| formula | symmetry | case | functional | remark | result |
|---|---|---|---|---|---|
| chalcopyrite AgInSe2 | - | biaxial ε_∥ = +0.5%, (110) plane | DFT (PBEsol) | - | ΔE vs. the undeformed cell 0.322 meV per atom; half-trace of the in-plane stress tensor (compression negative) 0.377 GPa |
| monoclinic ZnC4H4Se2S2 | C2, monoclinic | - | r2SCAN meta-GGA | - | volume 17.8 Å^3/atom |
| MgBe2Zn2S5 | R3m | - | DFT (PBEsol) | doubtful | electron band mass 0.43 m_0 |
| trigonal CsKNaAs | P-3m1, trigonal | - | DFT (PBEsol) | - | formation energy per atom -0.36 eV/atom |